Simulation summary

| formula | system | functional | remark | result |
|---|---|---|---|---|
| aqueous oxidation of the Si-Si bond of Si(GeH3)2(OH)-SiH3 (a cluster model of SiGe) by peracetic acid | 1 M etchant, +3 explicit H2O, multi-step oxidation | r²SCAN-D4/SMD//B3LYP-D4 | this method missed its lab check | Δ‡G at 25 °C (greatest increase from the reactants or any preceding local minimum) 65.5 kJ/mol; log10 of the per-bond transition state theory rate in s⁻¹ at 25 °C in 1 M etchant 1.3 |
| N(CH$_{3}$)$_{4}$⁺-assisted Si–O cleavage by aqueous OH⁻ in the SiF$_{3}$-OSi(OH)$_{3}$ model of SiO$_{2}$ | extra explicit H2O: 3, etchant: 1 mol/L, preassociated, mechanism: associative | ωB97M-V/SMD//B3LYP-D4 | this method missed its lab check | Δ‡G at 25 °C (greatest increase from the reactants or any preceding local minimum) 69.3 kJ/mol; decadic logarithm of the Eyring–Polanyi rate per bond in s⁻¹ at 25 °C with the pre-formed etchant complex at 1 mol dm⁻³ 0.7 |
| aqueous cleavage of the Si-O bond of Si(OCH3)2(CH=CH2)-OCH3 by OH⁻ | extra explicit waters: 3, etchant: 1 M, mechanism: associative | LC-ωPBE-D3(BJ)/SMD//B3LYP-D4 | this method missed its lab check | Δ‡G at 25 °C (greatest increase from the reactants or any preceding local minimum) 77.2 kJ/mol; log10 of the per-bond transition state theory rate in s⁻¹ at 25 °C in 1 M etchant -0.7 |
| reaction in water of the OH⁻ anion with the silicon nitride model compound Si(NH$_{2}$)$_{3}$-NHSi(NH$_{2}$)$_{3}$ to break the Si–N bond | extra explicit waters: 3, etchant: 1 M, mechanism: associative | ωB97M-V/SMD//B3LYP-D4 | this method missed its lab check; ωB97M-V's Si-N barriers are far below those from measured etch rates | Δ‡G at 25 °C (greatest increase from the reactants or any preceding local minimum) 72.2 kJ/mol; log10 of the per-bond transition state theory rate in s⁻¹ at 25 °C in 1 M etchant 0.1; log k$_{2}$ (Eyring, per bond, k$_{2}$ in M⁻¹ s⁻¹, 25 °C, infinite dilution) 0.1 |
| Si-O scission by HF (aqueous, HSQ cluster model SiH$_{3}$-OSiH$_{3}$) | extra explicit waters: 3, etchant: 1 M, mechanism: associative | LC-ωPBE-D3(BJ)/SMD//B3LYP-D4 | this method missed its lab check | Δ‡G at 25 °C (greatest increase from the reactants or any preceding local minimum) 52.1 kJ/mol; log10 of the per-bond transition state theory rate in s⁻¹ at 25 °C in 1 M etchant 3.7 |
| aqueous Nb–N bond cleavage by HF and H3O⁺ in the NbO(OH)2-NHNbO(OH)2 cluster model of an oxidized niobium nitride surface | route starting with metal binding of the new group, in 1 M pre-associated etchant with 3 extra explicit solvent waters | ωB97M-V/C-PCM//B3LYP-D4 | this method missed its lab check; the metal has fewer neighbors than in many solids, so may react far more easily than its film; the metal may hold too few waters; ωB97M-V's barriers on metals are below measured ones; forms with a further bridge, which can be much lower, were left out | Δ‡G at 25 °C (greatest increase from the reactants or any preceding local minimum) 52.9 kJ/mol; decadic logarithm of the Eyring–Polanyi rate per bond in s⁻¹ at 25 °C with the pre-formed etchant complex at 1 mol dm⁻³ 3.5 |
| aqueous cleavage of the Si-O bond of Si(C2H5)(OH)2-OSiH3 (a cluster model of a low-k film or a silane's monolayer) by water (helped by H3PO4) | extra explicit waters: 3, etchant: 1 M, mechanism: associative | r²SCAN-D4/SMD//B3LYP-D4 | this method missed its lab check | Δ‡G at 25 °C (greatest increase from the reactants or any preceding local minimum) 87.2 kJ/mol; log10 of the per-bond transition state theory rate in s⁻¹ at 25 °C in 1 M etchant -2.5 |
| aqueous SiF$_{3}$-OSi(OH)$_{3}$ + H$_{3}$PO$_{4}$ reaction (Si–O cleavage, SiO$_{2}$ cluster model) | extra explicit waters: 3, etchant: 1 M, mechanism: associative | ωB97M-V/C-PCM//B3LYP-D4 | this method missed its lab check | Δ‡G at 25 °C (greatest increase from the reactants or any preceding local minimum) 48.8 kJ/mol; log10 of the per-bond transition state theory rate in s⁻¹ at 25 °C in 1 M etchant 4.2 |
| aqueous cleavage of the Hf-O bond of Hf(OH)3-OZr(OH)3 (a cluster model of doped or mixed HfO2) by acid hydrolysis with H3O⁺ | with 3 extra water molecules treated explicitly, 1 mol L⁻¹ etchant, via hydrolysis | ωB97M-V/C-PCM//B3LYP-D4 | this method missed its lab check; the metal has fewer neighbors than in many solids, so may react far more easily than its film; the metal may hold too few waters; ωB97M-V's barriers on metals are below measured ones; forms with a further bridge, which can be much lower, were left out | Δ‡G at 25 °C (greatest increase from the reactants or any preceding local minimum) 88.9 kJ/mol; log10 of the per-bond transition state theory rate in s⁻¹ at 25 °C in 1 M etchant -2.8 |
| aqueous oxidation of the Si-C bond of Si(OH)3-CH3 (a cluster model of a low-k organosilicate) by peracetic acid | 3 additional explicit waters, etchant concentration 1 mol L⁻¹, via a stepwise oxidation mechanism, not the lowest route located | PBE0-D3(BJ)/SMD//B3LYP-D4 | this method missed its lab check; a structure keeps a stray imaginary mode | Δ‡G at 25 °C (greatest increase from the reactants or any preceding local minimum) 146.0 kJ/mol |
| reaction of F⁻ with the SiGe oxide cluster model Ge(OH)$_{3}$-OSiH$_{3}$ that breaks the Ge–O bond in aqueous solution | extra explicit waters: 3, etchant: 1 M, mechanism: associative | ωB97M-V/SMD//B3LYP-D4 | this method missed its lab check | Δ‡G at 25 °C (greatest increase from the reactants or any preceding local minimum) 54.3 kJ/mol; log10 of the per-bond transition state theory rate in s⁻¹ at 25 °C in 1 M etchant 3.3; log k$_{2}$ (Eyring, per bond, k$_{2}$ in M⁻¹ s⁻¹, 25 °C, infinite dilution) 3.3 |
| Si-O bond breaking by F⁻ in the water-solvated Si(CH$_{3}$)$_{2}$F-OSiH$_{3}$ cluster model of a low-dielectric-constant organosilicate | extra explicit waters: 3, etchant: 1 M, mechanism: associative | LC-ωPBE-D3(BJ)/SMD//B3LYP-D4 | this method missed its lab check | Δ‡G at 25 °C (greatest increase from the reactants or any preceding local minimum) 82.9 kJ/mol; log10 of the per-bond transition state theory rate in s⁻¹ at 25 °C in 1 M etchant -1.7 |
| aqueous cleavage of the Si-N bond of Si(NH2)2-NH in the ring Si(NH2)2NH(SiH2NH) (a cluster model of silicon nitride) by water | 3 additional explicit water molecules, pure water, associative pathway, not the lowest one found | ωB97M-V/SMD//B3LYP-D4 | this method missed its lab check; ωB97M-V's Si-N barriers are far below those from measured etch rates | Δ‡G at 25 °C (greatest increase from the reactants or any preceding local minimum) 73.7 kJ/mol |
| the aqueous cleavage of the Ge-Ge bond of Ge(GeH3)2F-GeH3 (a cluster model of germanium) by HF2⁻ | 3 further explicit waters, etchant at 1 mol/L, associative path | PBE0-D3(BJ)/SMD//B3LYP-D4 | this method missed its lab check; ωB97M-V's barriers for Ge and SiGe are far above those from measured etch rates | Δ‡G at 25 °C (greatest increase from the reactants or any preceding local minimum) 136.4 kJ/mol; log10 of the per-bond transition state theory rate in s⁻¹ at 25 °C in 1 M etchant -11.1 |
| the aqueous oxidation of the Ge-Si bond of Ge(SiH3)(OH)2-SiH3 (a cluster model of SiGe) by H2O2 | 4 further explicit waters, etchant at 1 mol/L, multistep oxidation | ωB97M-V/C-PCM//B3LYP-D4 | this method missed its lab check; ωB97M-V's barriers for Ge and SiGe are far above those from measured etch rates | Δ‡G at 25 °C (greatest increase from the reactants or any preceding local minimum) 94.9 kJ/mol; log10 of the per-bond transition state theory rate in s⁻¹ at 25 °C in 1 M etchant -3.8 |
| the aqueous cleavage of the Si-C bond of Si(OH)3-CH(SiH3)2 (a cluster model of SiC or SiCO) by water | 3 further explicit waters, in pure water, an alternative to the lowest path found, direct path with no adduct | LC-ωPBE-D3(BJ)/SMD//B3LYP-D4 | this method missed its lab check | Δ‡G at 25 °C (greatest increase from the reactants or any preceding local minimum) 165.1 kJ/mol |
| aqueous cleavage of the Si-Si bond of SiH2-SiH2 in the ring SiH2(SiH2)4 (a cluster model of amorphous silicon) by F⁻ | extra explicit waters: 3, etchant: 1 M, mechanism: associative, path: alternative to the lowest found | ωB97M-V/SMD//B3LYP-D4 | this method missed its lab check; rough, as a constrained structure stands in for a saddle | Δ‡G at 25 °C (greatest increase from the reactants or any preceding local minimum) 82.5 kJ/mol |
| aqueous Si(GeH$_{3}$)$_{3}$-GeH$_{3}$ + OH⁻ reaction (Si–Ge cleavage, SiGe cluster model) | extra explicit waters: 3, etchant: 1 M, mechanism: associative | ωB97M-V/C-PCM//B3LYP-D4 | this method missed its lab check; ωB97M-V's barriers for Ge and SiGe are far above those from measured etch rates | Δ‡G at 25 °C (greatest increase from the reactants or any preceding local minimum) 58.2 kJ/mol; log10 of the per-bond transition state theory rate in s⁻¹ at 25 °C in 1 M etchant 2.6 |
| Si-O scission by H$_{3}$PO$_{4}$ (aqueous, HSQ cluster model SiH$_{2}$(OH)-OSiH$_{3}$) | extra explicit waters: 3, etchant: 1 M, mechanism: associative, path: alternative to the lowest found | r²SCAN-D4/SMD//B3LYP-D4 | this method missed its lab check | Δ‡G at 25 °C (greatest increase from the reactants or any preceding local minimum) 61.5 kJ/mol |
| reaction Ge(SiH$_{3}$)(OH)$_{2}$-H + F⁻ (Ge-H cleavage, aqueous, SiGe cluster model) | extra explicit waters: 3, etchant: 1 M, mechanism: associative, path: alternative to the lowest found | LC-ωPBE-D3(BJ)/SMD//B3LYP-D4 | this method missed its lab check; ωB97M-V's barriers for Ge and SiGe are far above those from measured etch rates | Δ‡G at 25 °C (greatest increase from the reactants or any preceding local minimum) 151.9 kJ/mol |
| the aqueous cleavage of the Si-Si bond of SiH2(SiH3)-SiH3 (a cluster model of silicon) by HF | 3 further explicit waters, etchant at 1 mol/L, an alternative to the lowest path found, associative path | PBE0-D3(BJ)/SMD//B3LYP-D4 | this method missed its lab check | Δ‡G at 25 °C (greatest increase from the reactants or any preceding local minimum) 109.6 kJ/mol |
| aqueous-phase reaction of HF$_{2}$⁻ with GeH$_{2}$(GeH$_{3}$)-GeH$_{3}$ (Ge cluster model) that breaks the Ge-Ge bond | direct mechanism with no adduct intermediate, 3 additional explicit waters, etchant concentration 1 mol/L | ωB97M-V/SMD//B3LYP-D4 | this method missed its lab check; a lower path may exist; ωB97M-V's barriers for Ge and SiGe are far above those from measured etch rates | Δ‡G at 25 °C (greatest increase from the reactants or any preceding local minimum) 145.8 kJ/mol; log10 of the per-bond transition state theory rate in s⁻¹ at 25 °C in 1 M etchant -12.8; log k$_{2}$ (Eyring, per bond, k$_{2}$ in M⁻¹ s⁻¹, 25 °C, infinite dilution) -12.8 |
| aqueous cleavage of the Sn-O bond of Sn(OH)3-OIn(OH)2(H2O) (a cluster model of an oxide of In, Ga, Zn or Sn, such as IGZO or ITO) by OH⁻ | with 3 extra water molecules treated explicitly, 1 mol L⁻¹ etchant, via hydrolysis | ωB97M-V/SMD//B3LYP-D4 | this method missed its lab check; the metal has fewer neighbors than in many solids, so may react far more easily than its film; the metal may hold too few waters; ωB97M-V's barriers on metals are below measured ones; forms with a further bridge, which can be much lower, were left out | Δ‡G at 25 °C (greatest increase from the reactants or any preceding local minimum) 39.9 kJ/mol; log10 of the per-bond transition state theory rate in s⁻¹ at 25 °C in 1 M etchant 5.8 |
| aqueous cleavage of the Si-As bond of SiH2(OH)-AsH2 (a cluster model of arsenic-doped silicon) by water | pure water, 3 explicit water molecules added, direct reaction, no adduct formed | LC-ωPBE-D3(BJ)/SMD//B3LYP-D4 | this method missed its lab check | Δ‡G at 25 °C (greatest increase from the reactants or any preceding local minimum) 82.9 kJ/mol; log10(k$_{Eyring}$/s⁻¹) per bond at 25 °C in pure water -1.7 |